Simulation summary

Calculations on TiTaAlC (titanium tantalum aluminum carbide) [P-6m2] with r2SCAN meta-GGA yield a volume of 14.0 Å³ per atom.